{"compound": "Li₂Tl₂MgF₆", "space_group": "R3̄m", "method": "r2SCAN", "nearest-neighbour Li–F distance [Å]": 1.78, "nearest-neighbour Mg–F distance [Å]": 2.00, "nearest-neighbour Tl–F distance [Å]": 2.74}
{"compound": "Ni₄Al₃Si", "space_group": "R3", "method": "r2SCAN", "spectral reflectance R(λ) at 450 nm [%]": 52, "spectral reflectance R(λ) at 550 nm [%]": 51, "spectral reflectance R(λ) at 633 nm [%]": 44, "spectral reflectance R(λ) at 650 nm [%]": 44}
{"compound": "Co₂MnNb₄Se₁₂", "space_group": "C2/m", "method": "r²SCAN+rVV10", "n(Co 3d) per atom summed over filled states": 7.8, "barycentre of the filled part of the Co 3d band referenced to the Fermi energy [eV]": -1.93, "n(Mn 3d) per atom summed over filled states": 5.4, "barycentre of the filled part of the Mn 3d band referenced to the Fermi energy [eV]": -3.22, "n(Nb 4d) per atom summed over filled states": 4.1, "n(Se 4p) per atom summed over filled states": 4.3}
{"compound": "CrZrO₄", "space_group": "P1", "method": "r²SCAN+U", "B/G": 2.55, "longitudinal sound velocity [km s⁻¹]": 7.80, "transverse speed of sound [km s⁻¹]": 3.96, "Debye-averaged speed of sound [km s⁻¹]": 4.44, "Debye temperature θ_D [K]": 592, "theoretical minimum κ_L [W/m·K]": 1.8}